DFT results

Crystal, Space group, Case, Functional, Remark, Result, experiment
GdSc0.625Ga0.375O3, "Pnma, orthorhombic", random alloy, r2SCAN, -, mixing energy 6.8 meV/atom; interaction parameter 0.145 eV per shared site; net spin moment 0.00 μB/atom; density 7.16 g/cm³; volume above Vegard's law 0.1 %, -
Sr2NiTeO6(110) surface, "Fm-3m, cubic", "top layer 2 O, then Sr2NiTeO2, from the bulk band edges", HSE06, -, electron affinity 3.77 eV, -
MnFeGe, P-3m1, dilute Sb solute, r2SCAN, it replaces Ge; with a chemical potential of -0.2 eV for the replaced atom, heat of solution from its element 0.59 eV, -
half-Heusler ScPdSb, F-43m, "(110) surface, ending in ScPdSb over ScPdSb", r2SCAN, -, surface energy 1.32 J/m2, -
ordered W0.75Mo0.25(011) surface, "Immm, orthorhombic", "top layer Mo, then W and, on the other side, top layer W, then W and W", r2SCAN, -, mean surface energy 3.83 J/m²; mean tensile surface stress averaged over directions 3.5 N/m, -
CdS(01-12) surface, "R3m, rhombohedral", "top layer half a layer of S, then Cd and Cd, from the bulk band edges", HSE06, -, ionization energy 6.97 eV, CdS (P63mc): ionisation energy 7.21 eV
Mg2.833Sn0.167N2, Ia-3, random alloy, HSE06, "The cell didn't keep the structure that is given, since the atoms of one kind of site moved 0.27 Å together, so its values are those of a distorted form", calculated band gap 1.20 eV, -
β-Si3N4, "P63/m, hexagonal", substitutional P impurity at the Si site next to a substitutional Mg impurity at the Si site (PSi–MgSi), r2SCAN, -, transition level above valence band (0/-1) 0.40 eV; transition level above valence band (-1/-3) 4.28 eV, -
ordered Mg0.5Cd0.5O, "Cm, monoclinic", "Mg vacancy defect (VMg), site 2a at 0 0 0", r2SCAN with HSE06 band edges, further charges may be stable, unpaired electrons (charge +2) 0.00; unpaired electrons (charge -1) 1; unpaired electrons (charge -2) 0.00, -
reidite (ZrSiO4), I41/a, self-trapped hole, r2SCAN, -, trapping energy 0.44 eV; level above valence band 1.41 eV; distortion energy 0.97 eV; hopping barrier 0.07 eV, -
langasite-type La3Ga5SnO14, -, "Ga-on-Sn antisite defect (GaSn), in the growth that favours it most", r2SCAN with HSE06 band edges, "By its imaginary polar vibration the perfect crystal would distort at 0 K, and these numbers are for the undistorted form", formation energy with Fermi level at valence band top (charge +2) -0.53 eV; formation energy with Fermi level at valence band top (charge 0) 1.50 eV; formation energy with Fermi level at valence band top (charge -1) 2.83 eV, -
TiCuSi(001) surface, "Pnma, orthorhombic", "top layer Ti, then Si", r2SCAN, -, tensile surface stress averaged over directions 3.4 N/m, -
MgCrF6(10-11) surface, "R-3, rhombohedral", "top layer half a layer of Mg, then F, from the bulk band edges", r2SCAN+U, -, ionization energy 9.18 eV, -
Sb2SeS2(100) surface, "Pnma, orthorhombic", "top layer S, then SbS, from the bulk band edges", HSE06, -, ionization energy 5.12 eV, -
As, "R-3m, rhombohedral", -, r2SCAN+rVV10, -, calculated layer band gap 1.91 eV; calculated layer least direct gap 2.45 eV, -
ZrO2, Pca21, Ti on Zr's site, r2SCAN with HSE06 band edges, -, unpaired electrons (charge +2) 0.00; unpaired electrons (charge 0) 0.00; unpaired electrons (charge -1) 1; unpaired electrons (charge -2) 2, -